Simulation summary

Task: estimate the r2SCAN ΔSCF on r2SCAN+rVV10 geometries result for a surface Ir atom (bonded to 9 Ir, and to C and Ir of the adsorbate; 0.3 Å above the adsorbate-free surface's top heavy atom) beside intact adsorbed (1,3-cyclohexadiene)(methylcyclopentadienyl)iridium on clean (111) surface of iridium (coverage 0.98 per nm²) (remark: its lab check passed, but had no case like this; partly dissociated, with a bond stretched by over 18%).
Answer: Ir 4f7/2 core-level binding energy relative to E$_{F}$ (calibrated against one experimental peak) 60.46 eV, Ir 4f7/2 relative binding energy (substrate line set to zero) -0.35 eV, initial-state term of ΔE$_{B}$(Ir 4f7/2) relative to the substrate line -0.49 eV and Ir 4f7/2 XPS shift due to final-state effects, measured from the substrate's own peak 0.14 eV

Task: estimate the rev-vdW-DF2 result for the band of the rock of CH3 bonded to O (2 modes per cell) at the reacting site after the step MeOH → OMe* + H* (MeOH dissociates at a bond to H) on Ru(0001), with a quarter layer of O in hcp hollows (2×2) (1.0 nm² cell) (remark: not checked against measurements; the product may have lower forms).
Answer: per-cell infrared absorption intensity for light polarized normal to the surface 0.1 km/mol

Task: estimate the HSE result for F on O's site next to Hf on Al's site in θ-Al2O3 (C2/m) (charge -1, spin 1/2, on the O site with 3 Al at a mean 1.83 Å and the Al site with 6 O at a mean 1.93 Å, about C1 symmetry, nucleus: Al with 5 O at 1.85 to 2.03 Å, 2.86 Å from the atom with the most spin) (remark: the isotropic part lacks core polarization).
Answer: aluminum-27 A-tensor principal value closest to zero 242 MHz, principal ²⁷Al hyperfine coupling of second-largest magnitude 242 MHz and ²⁷Al principal hyperfine constant A$_{ii}$ (largest in magnitude) 285 MHz

Task: estimate the HSE result for a F dopant on an O site complexed with an O vacancy in wurtzite beryllium monoxide (in its lowest form at each charge) (remark: its two charges lie on unlike sites or axes; not checked against measurements).
Answer: CTL (+1/0) referenced to the valence band edge, cell volume changed hydrostatically by -1.5% 7.151 eV, CTL (+1/0) referenced to the valence band edge, cell volume changed hydrostatically by +1.5% 7.088 eV, Fermi level above E$_{V}$ at which the stable charge state changes between +1 and 0, with +2% biaxial strain in the (001) plane 6.878 eV, Fermi level above E$_{V}$ at which the stable charge state changes between +1 and 0, for the lowest-energy defect orientation at -1% strain under uniaxial stress along [100] 7.090 eV and Fermi level above E$_{V}$ at which the stable charge state changes between +1 and 0, for the lowest-energy defect orientation at +1% strain under uniaxial stress along [100] 7.033 eV

Task: estimate the r²SCAN result for interstitial Li at the perfect screw dislocation in cubic carborundum (F$\bar{4}$3m) (Burgers vector 1/2⟨110⟩, line along ⟨110⟩, core structure: glide set, reconstructed with a double period, one defect per 12.3 Å of line).
Answer: d$_{NN}$(Li), bulk, q = +1 1.89 Å and Löwdin partial charge of Li in the bulk for the +1 charge state 0.78 e

Task: estimate the RPBE-D3//r2SCAN+rVV10 result for GeH$_{4}$ on alpha-cristobalite SiO$_{2}$(101) bearing 4.9 surface F per nm² (coverage 0.61 per nm², intact) (remark: not checked against measurements).
Answer: adsorption energy, negative when adsorption is favourable -0.20 eV

Q: What does G₀W₀@r2SCAN + r2SCAN relaxation energies give for a Cu interstitial in zircon-type hafnium(IV) silicate (remark: a lower state may be missing; less sure for a partly filled d or f shell; the carriers may be the host's own; the host's gap may be too narrow; not converged with the cell's size; not checked against measurements)?
A: The (2+/1+) CTL above the VBM is 2.59 eV and the (1+/1−) CTL above the VBM is 6.24 eV.

Q: What does r2SCAN+rVV10 give for Pca2₁ Hf$_{0.5}$Zr$_{0.5}$O$_{2}$ with La on 6.25% and Ta on 6.25% of the cation sites ((001) film at +2% biaxial strain, one quasi-random Hf14Zr14La2Ta2O64 cell, uniform polarization reversal with the polar and spacer layers swapping roles) (remark: this method missed its lab check; the path passes a structure below both polar states; real films switch at far lower fields)?
A: The homogeneous-switching coercive field from the path's steepest slope, forward is 17.9 MV/cm and the backward intrinsic coercive field (maximum-slope estimate from the switching path) is 22.8 MV/cm.

Task: estimate the GGA-PBEsol result for polar orthorhombic (Pca21) HfO2 with Al on 3.12% of the cation sites, Y on 3.12% of the cation sites and compensating vacancies on 1.56% of the O sites (stress-free, one quasi-random Hf30AlYO63 cell, uniform polarization reversal with the polar and spacer layers swapping roles) (remark: not checked against measurements; another path to the same state is lower).
Answer: ΔE$_{sw}$ (switching barrier) 81.5 meV per formula unit

Q: What does TASK on r2SCAN geometries give for ZnSe (F-43m) with In on 1.56% of the Zn sites (3.4×10²⁰ cm⁻³) (periodic array of neutral dopants, at the undoped r2SCAN lattice, no spin-orbit coupling) (remark: not checked against measurements; its carriers are neither clearly free nor bound)?
A: The total moment μ$_{tot}$ per dopant is 0.93 μ_B, the local magnetic moment of In is 0.18 μ_B and the spin moment on the atoms adjacent to In is 0.27 μ_B.

Q: What does DD-r2SCAN give for a H interstitial in hexagonal germanium(IV) oxide (net spin 0 μB at charge +1 and 1 μB at charge 0) (remark: one charge is never the lowest (negative U))?
A: The generalized coordinate change ΔQ, charge states +1/0 is 6.47 amu^½ Å and the maximum atomic displacement between charge states +1 and 0 is 0.51 Å.

Q: What does rev-vdW-DF2//r2SCAN+rVV10 give for the reaction N-H* + N-ZnEt* → (N)2Zn* + C2H6 (later ligand exchange; following N-H* + ZnEt2 → N-ZnEt* + C2H6; the grafted Zn is bonded to one N and one NH2 of the surface) on β-Si$_{3}$N$_{4}$(0001) functionalized with 6.0 NH$_{2}$ and 6.0 NH per square nanometer (1.50 nm² cell) (remark: r2SCAN+rVV10 missed its lab check on barriers; a lower path may exist; may be largely strain)?
A: The barrier height ΔE‡ is 1.68 eV and the reverse barrier height measured from the adsorbed product state is 1.26 eV.

Q: What does r2SCAN+rVV10 give for the reaction Al-O + HCl → Al-Cl + H-O of one molecule with one Al-O bond in amorphous phase of Al$_{2}$SiO$_{5}$ (at one 1.81 Å bond picked as typical, with the attacked Al bonded to 4 O, and the leaving O to 1 Si and 2 Al at angles of 112° and 122° to the bond, at the transition state) (remark: a learned potential made the glass; other bonds change too)?
A: The imaginary frequency ω$_{i}$ of the unstable mode in an otherwise rigid glass is 309 cm^-1, the distance of the departing oxygen atom from the attacked aluminum atom is 2.51 Å, the Al(attacked)–Cl(molecule) distance is 2.67 Å, the separation of the migrating hydrogen from the molecule-derived chlorine is 1.43 Å and the distance d(O–H) between the leaving and transferred atoms is 1.50 Å.

Task: estimate the GGA-PBEsol result for perovskite CaTiO$_{3}$ with 1 Ca replaced by Cd in a supercell of 8 formula units (stress-free, space group Pm, pseudocubic axes a ≤ b ≤ c) (remark: not checked against measurements).
Answer: unit cell parameter a 3.796 Å, b 3.803 Å, c 3.813 Å and formula-unit volume 55.04 Å³

Task: estimate the r2SCAN+rVV10 result for Hf$_{0.5}$Zr$_{0.5}$O$_{2}$:Sc,P (6.25 and 6.25 cat%, respectively) in the monoclinic P21/c phase (stress-free, one quasi-random Hf14Zr14Sc2P2O64 cell) (remark: not checked against measurements).
Answer: average high-frequency dielectric constant ε$_{∞}$ 4.55

Task: estimate the HSE result for a F dopant on an O site complexed with an Y dopant on a Hf site in m-hafnium(IV) oxide (in its lowest form at each charge) (remark: not checked against measurements).
Answer: Ω$_{rel}$ at q = 0 6.4 Å³, dE_f/dε for biaxial strain in the (001) plane, tension positive, q = 0 -112 meV/% and dE_f/dε (uniaxial stress ∥ [100], tensile ε > 0, q = 0) -45 meV/%

Task: estimate the ωB97X-D3(BJ) result for the protolysis of Al(CH$_{3}$CH(CH$_{3}$)O)(CH$_{3}$)Cl by HCl in the gas phase, giving Al(CH$_{3}$CH(CH$_{3}$)O)Cl$_{2}$ and CH$_{4}$.
Answer: entropy of activation at 298 K and 1 bar (singlet pathway, from separated reactants) -146.2 J/(mol K) and ΔZPVE from the separated reactants to the singlet TS 0.4 kJ/mol

Task: estimate the HSE result for a Mn dopant on a Ga site in wurtzite gallium mononitride (charge +1, spin 3/2, about Cs symmetry, nucleus: Ga with 4 N at 1.93 to 2.00 Å, 3.2 Å from the atom with the most spin, mean of 2 alike) (remark: the isotropic part lacks core polarization).
Answer: isotropic hf interaction constant a of ⁶⁹Ga 21.9 MHz and ⁶⁹Ga anisotropic hyperfine parameter b (A∥ = a + 2b) 1.48 MHz

Q: What does LC-ωPBE-D3(BJ)/SMD//B3LYP-D4 give for Si–Ge oxidation by HO$_{2}$⁻(aq) in SiGe modeled as the Si(GeH$_{3}$)(OH)$_{2}$-GeH$_{3}$ cluster (no further explicit waters, etchant at 1 mol/L, multistep oxidation) (remark: this method missed its lab check; with so few waters the separated reactants lie too high, so the etchant seems too reactive)?
A: The complexation free energy at 25 °C (reactant complex minus separated reactants) is -23.9 kJ/mol, the Gibbs free energy difference ΔG at 25 °C of transition state 1 (Si-O formation accompanied by H transfer) with respect to the sum of the isolated reactants is 11.4 kJ/mol, the relative Gibbs energy of the intermediate adduct (25 °C, separated reactants taken as zero) is -26.2 kJ/mol, the ΔG(isolated reactants → TS2) at 25 °C (Ge-O formation, Si-Ge and O-O cleavage and H transfer in TS2) is 10.1 kJ/mol and the G$_{rel}$ of the product complex (25 °C, reference: infinitely separated reactants) is -489.8 kJ/mol.

Task: estimate the HSE06 on r2SCAN+rVV10 geometries result for Zn and Ti co-doped wurtzite AlN (8.33% and 8.33% of cation sites, respectively) ((0001) film at -2% biaxial strain, one quasi-random Al40Zn4Ti4N48 cell, lowest unconstrained path found for polarization reversal in 48 formula units) (remark: not checked against measurements).
Answer: ΔE$_{sw}$ (switching barrier) 85.3 meV per formula unit

Q: What does GGA-PBEsol give for As at the Cu(111)/β-Si$_{3}$N$_{4}$(0001) coincidence interface (one solute atom per 0.50 nm², matched at 9:1 surface cells, rotated by 0°, Si3N4 strained by -0.3% and -0.3%) (remark: the same calculation in r2SCAN missed its lab check; an idealized interface, with no sites tried inside the Si3N4; the conductor would break within itself first; the fracture surfaces are metastable; holds only for this coverage, as the guest rebuilds the face; includes a transfer of charge that parted faces wouldn't have)?
A: The Rice-Wang change in work of separation per solute atom, solute on the Si$_{3}$N$_{4}$ fracture surface (negative if embrittling) is -0.05 eV.

Task: estimate the r2SCAN+rVV10 result for a shorted PbTiO$_{3}$ FeCAP (P4mm phase, (001) orientation) with SrO-terminated SrRuO$_{3}$(001) on both sides (17 cation planes thick, ending in TiO2, cubic perovskite SrRuO3 strained to fit the film, abrupt single-domain model, with Nb in place of all the outermost cations at its top interface, polarized away from the top interface, reached by spontaneous reversal from the opposite polarity, planes counted from the interface that the polarization points away from) (remark: not checked against measurements).
Answer: Bader charge averaged over the cations in cation plane 1 2.85 e, Bader charge averaged over the cations in cation plane 2 1.43 e, Bader charge averaged over the cations in cation plane 3 2.30 e, Bader charge averaged over the cations in cation plane 4 1.43 e, Bader charge averaged over the cations in cation plane 5 2.29 e and Bader charge averaged over the cations in cation plane 6 1.43 e

Q: What does r2SCAN+rVV10 give for a Nb adatom on bare ZrN(100) (remark: the program warned about an electronic state)?
A: The shortest distance to an N atom at the transition state of the lowest-barrier hop is 2.19 Å, the Δz from the clean surface's topmost atom, at the saddle point of the hop with the lowest activation energy is 1.73 Å, the q$_{Bader}$ at the saddle point of the easiest hop is 0.24 e and the absolute value of the Hirshfeld-projected spin moment on the adatom, easiest-hop TS is 0.95 μ_B.

Task: estimate the PBEsol ΔSCF on r2SCAN+rVV10 geometries result for a Cl atom (in Cl3Si; bonded to Si; one of 3 alike) of the adsorbed product of the step O-H* + SiCl4 → O-SiCl3* + HCl on hydroxylated wurtzite ZnO(10$\bar{1}$0) with 3.0 terminal OH, 3.0 bridging OH and 3.0 H$_{2}$O per nm² (coverage 0.75 per nm²) (remark: not checked against measurements; the product may have lower forms).
Answer: ΔBE(Cl 2p3/2) vs. Cl bonded to Si in SiCl$_{4}$(g) -1.99 eV

Task: estimate the optB88-vdW//rev-vdW-DF2 result for the surface reaction SiHCl$_{3}$* → SiHCl$_{2}$* + Cl* over CoSi(100) (Co/Si termination) at an iPr-amd coverage of 1.3 per nm² (1.56 nm² cell, iPr-amd: N,N'-diisopropylacetamidinate) (remark: the same calculation in rev-vdW-DF2 missed its lab check on clean surfaces' barriers; the saddle is mainly another motion than the bond's breaking; it binds differently on the clean surface; the clean surface's cell may differ in width).
Answer: TS energy shift, covered minus clean surface, gas-referenced 0.52 eV

Q: What does r2SCAN+rVV10//rev-vdW-DF2 give for the reaction Al(Me-amd)* → Al* + Me-amd* on Al-terminated NiAl(100) (Me-amd: N,N'-dimethylacetamidinate) (remark: this method puts whole depositions too far uphill)?
A: The energy change of the surface reaction, each species adsorbed on its own is -0.39 eV.

Q: What does HSE give for a Ca dopant on a Ga site complexed with a Mg dopant on a Ga site in β-gallium sesquioxide (C2/m) (in its lowest form at each charge) (remark: the pair may not be bound; the supercell may bias an open shell's anisotropy; its two charges lie on unlike sites or axes; not checked against measurements)?
A: The CTL (0/-1) referenced to the valence band edge, cell volume changed hydrostatically by -1.5% is 1.057 eV, the CTL (0/-1) referenced to the valence band edge, cell volume changed hydrostatically by +1.5% is 1.034 eV, the Fermi level above E$_{V}$ at which the stable charge state changes between 0 and -1, with -2% biaxial strain in the (001) plane is 0.830 eV, the defect level E(0/-1) − E$_{v}$, uniaxially stressed along [100] to -1% strain is 0.967 eV and the defect level E(0/-1) − E$_{v}$, uniaxially stressed along [100] to +1% strain is 1.121 eV.

Q: What does RPBE on rescaled r2SCAN geometries give for a free-standing 2.04 nm diameter [100] nanowire of cubic elemental tantalum (Im$\bar{3}$m) (60 atoms per repeat)?
A: The density of states at the Fermi level is 1.27 states/(eV atom).

Task: estimate the RPBE ΔSCF on r2SCAN+rVV10 geometries result for a surface N atom (bonded to 3 Ti, and to Ti of the adsorbate; 0.1 Å above the adsorbate-free surface's top heavy atom) beside the adsorbed product of the step N-H* + Ti(OiPr)4 → N-Ti(OiPr)3* + iPrOH on TiN(111), with a full layer of NH in the places of the next N (coverage 1.08 per nm²) (remark: its lab check passed, but had no case like this; an idealized termination; the product may have lower forms; the hole is probably overscreened in this small cell).
Answer: N 1s core-level binding energy relative to E$_{F}$ (calibrated against one experimental peak) 396.23 eV and N 1s relative binding energy (substrate line set to zero) -0.99 eV

Task: estimate the r²SCAN result for an O atom (bonded to 4 In; 3.66 Å from the defect) at an O vacancy (charge 0; the missing O was bonded to 3 In and 1 Zn; nearest metals In at 2.0 Å, In at 2.1 Å, In at 2.5 Å, Zn at 2.8 Å and In at 3.0 Å) in a-InZnO (In:Zn = 2:1) (remark: not checked against measurements; a learned potential made the glass; it may ionize in a larger cell; with the core hole its sign may differ).
Answer: O 1s binding energy shift in the initial-state approximation, relative to the O mean in the pristine film 0.50 eV and defect-induced initial-state shift in the O 1s binding energy of the same atom 0.02 eV

Q: What does r2SCAN+rVV10 give for rutile-type SnO$_{2}$(110) with an adsorbed coverage of 3.1 H per nm² on the initially bare surface (1.29 nm² cell) (remark: a rebuilt layer, which a real surface needn't reach; electrons probably enter the slab's conduction band, so it's sensitive to the cell and method; sensitive to the slab's thickness)?
A: The mean QTAIM (Bader) atomic charge in the starting surface, surface O subsequently bonded to 1 added H is -1.25 e, the avg. Bader partial charge, surface O carrying 1 added H, after modification is -1.25 e, the ⟨d(O–Sn)⟩ of the intact back bonds before modification for surface O bonded to 1 of the added H atoms is 2.005 Å and the average length of the unbroken O–Sn back bonds after surface modification, for surface O atoms with 1 added H attached is 2.132 Å.

Task: estimate the BEEF-vdW on rev-vdW-DF2 geometries result for an ordered monolayer of the thiol C8H18S (R-SH → RS* + ½ H2, R = octyl) on (110) face of bare niobium (4.34 molecules per nm², 1 per cell) (remark: not checked against measurements).
Answer: reaction energy per molecule relative to the uncoated surface and gas-phase molecules (negative = favorable) -2.97 eV and work function Φ of the uncoated substrate 4.68 eV